DFT results

gaseous TeH(NEtMe), name: (ethylmethylamido)hydridotellurium by ωB97M-V//ωB97X-D3(BJ) → Te 5p share of the extra electron's orbital in the fragmented anion 96 %, root-mean-square radius of the extra electron's orbital in the fragmented anion 1.8 Å